Simulation summary

RbTaB6O12 in R-3 / r2SCAN+rVV10 / theoretical density 3.65 g/cc / formation energy ΔE_cp relative to the most competing phases 46 meV atom⁻¹ / atomization energy per atom 6.74 eV atom⁻¹
Y4N2S3 in C2/m / r2SCAN+rVV10 / theoretical density 4.21 g/cc / formation energy ΔE_cp relative to the most competing phases -8 meV atom⁻¹ / atomization energy per atom 6.29 eV atom⁻¹
NdInS2 in R-3m, no spin / r2SCAN+rVV10 / theoretical density 4.94 g/cc
SmAgSe2 in P3m1 / r2SCAN+rVV10 / theoretical density 6.43 g/cc / formation energy ΔE_cp relative to the most competing phases 41 meV atom⁻¹
LiTc3Pd2 in R3m, no spin / DFT-r2SCAN / theoretical density 10.01 g/cc / atomization energy per atom 4.85 eV atom⁻¹ / DOS at E_F 0.847 per eV per atom
AgCaF3 in R3c / r2SCAN+rVV10 / theoretical density 4.49 g/cc / formation energy ΔE_cp relative to the most competing phases 87 meV atom⁻¹ / atomization energy per atom 4.56 eV atom⁻¹
CsAlF4 in I41/a / DFT-r2SCAN / theoretical density 3.29 g/cc / formation energy ΔE_cp relative to the most competing phases 75 meV atom⁻¹ / atomization energy per atom 4.88 eV atom⁻¹
MnF3 in C2/c / r2SCAN+U / theoretical density 3.67 g/cc / formation energy ΔE_cp relative to the most competing phases -93 meV atom⁻¹ [observed: density = 3.701 g/cm³ (monoclinic, VF3 type, powder, 291 K, X-ray diffraction)]
Ge4Te3I2 in Cm / r2SCAN+D4 / theoretical density 5.48 g/cc
TaMoSe4 in P-6m2 / DFT-r2SCAN / theoretical density 7.25 g/cc / formation energy ΔE_cp relative to the most competing phases 13 meV atom⁻¹ / atomization energy per atom 4.78 eV atom⁻¹ / DOS at E_F 0.23 per eV per atom
LaScS3 in Cmcm / DFT-r2SCAN / theoretical density 4.17 g/cc / formation energy ΔE_cp relative to the most competing phases 12 meV atom⁻¹ / atomization energy per atom 5.75 eV atom⁻¹
BN in F-43m / DFT-r2SCAN / theoretical density 3.50 g/cc / formation energy ΔE_cp relative to the most competing phases 59 meV atom⁻¹ / atomization energy per atom 6.81 eV atom⁻¹ [observed: density = 3.48 g/cm³ (cubic, zincblende, theoretical density), cohesive energy = 309 kcal/mol (cubic, four-coordinate structure)]